r2SCAN meta-GGA gives a neutral Sn-on-Zn antisite in a sheet of Sn2ZnO3 (36-atom cell) (remark: doubtful: it relaxed to a cell whose proportions differ from the given one's by over 8%) an electron affinity of 2.8 eV.